First-principles data

compound  symmetry  case  theory  remark  result
wurtzite MnO  P63mc  -  r²SCAN+U  -  mean electron effective mass 0.36 electron masses
Ca2AsN3  Cmc21  -  r²SCAN+rVV10  -  formation energy -0.84 eV per atom
MnBr₂·2H₂O  C2/m, monoclinic  -  r²SCAN+U+rVV10  -  net magnetic moment 0.00 μB per atom
TmPdIn  P6̄2m, hexagonal  -  GGA-PBE  4f moments left out  net magnetic moment 0.00 μB per atom
SrCd₄  I4/mmm, tetragonal  -  r²SCAN  -  density 6.97 g/cm³; cohesive energy 1.46 eV/atom; states at Fermi level 0.36 per eV per atom
LaBi₃Fe₄O₁₂  Pm, monoclinic  -  r²SCAN  -  formation energy -1.78 eV per atom
Li₃TlO₃  P3̄1m, trigonal  -  HSE  -  calculated least direct gap 3.17 eV; density 6.10 g/cm³; energy above competing phases 84 meV/atom
ordered Rb₀.₅K₀.₅MnN  P4mm, tetragonal  -  r²SCAN  -  volume 26.2 Å³ per atom
SbSeOF7  P21/m  -  r²SCAN+D4  -  calculated least direct gap 5.44 eV
LiBeSb  F4̄3m, cubic  -  r²SCAN  -  formation energy -0.34 eV per atom
K₅Hg₂  C2/c, monoclinic  spin polarisation off  GGA-PBE  -  formation energy -0.16 eV per atom
NbON  I41md  -  r²SCAN  -  net magnetic moment 0.00 μB per atom
NdPbSb₂  Pmmn, orthorhombic  -  r²SCAN+rVV10  -  energy given off on taking up N2 0.90 eV per molecule
Fe4Mo2O13  P312  -  r²SCAN  -  volume 13.0 Å³ per atom
RbLaHf₂O₆  Pmc2₁, orthorhombic  -  r²SCAN+rVV10  -  density 8.13 g/cm³; energy above competing phases -41 meV/atom; cohesive energy 7.15 eV/atom
distorted perovskite calcium hafnium sulfide  -  -  r²SCAN  -  shear modulus 45 GPa; Young's modulus 113 GPa
PbZnTeO₆  P4₂nm, tetragonal  -  r²SCAN+rVV10  -  density 7.66 g/cm³; cohesive energy 3.95 eV/atom
BaMgMnBi₂  I4̄m2, tetragonal  -  r²SCAN  -  volume 31.3 Å³ per atom
Na₄MoFe₂As₄  I4̄2m, tetragonal  -  r²SCAN+rVV10  -  net magnetic moment 0.00 μB per atom
RbYTe₂  P6₃/mmc, hexagonal  -  r²SCAN  -  net magnetic moment 0.00 μB per atom
Mn₂CoNi  Fm3̄m, cubic  -  r²SCAN  -  largest atomic moment 3.42 μB; magnetisation 2.20 T; size of the spin polarisation at Fermi level 74 %; lead of parallel spins over the best other order 164.8 meV per magnetic atom
Rb3TaS4  I-43m  -  G0W0 with the Bethe-Salpeter equation (from r²SCAN)  -  calculated optical gap by G0W0 and the Bethe-Salpeter equation 3.44 eV; energy of the lowest direct exciton by G0W0 and the Bethe-Salpeter equation 3.44 eV; calculated binding energy of the exciton that the optical gap counts 1.18 eV
Ti₃AlN  Cmcm, orthorhombic  -  r²SCAN  -  bulk modulus 156 GPa
KLiWCl₆  Pmmm, orthorhombic  -  r²SCAN+rVV10  -  net magnetic moment 0.00 μB per atom
RbBr3  I4/mcm  -  r²SCAN  -  density 3.57 g/cm³; energy above competing phases 34 meV/atom; cohesive energy 2.22 eV/atom
Li₂HfAs₂  P3̄m1, trigonal  -  r²SCAN  -  volume 18.4 Å³ per atom
LaZn3P3  P63/mmc  -  GGA-PBE  -  net magnetic moment 0.00 μB per atom
ordered MnSe₀.₅S₀.₅  R3̄m, rhombohedral  -  HSE  -  calculated band gap 2.58 eV
LiYAl₂  Cmcm, orthorhombic  -  GGA-PBE  -  formation energy -0.30 eV per atom
Sc₃Te₄  R3m, rhombohedral  -  r²SCAN+rVV10  -  net magnetic moment 0.00 μB per atom
AlP3O9  C2/c  -  r²SCAN  -  electronic permittivity by r2SCAN 2.50
ordered Ba₂.₅Ca₀.₅SiO₅  C2, monoclinic  -  r²SCAN  -  volume 16.6 Å³ per atom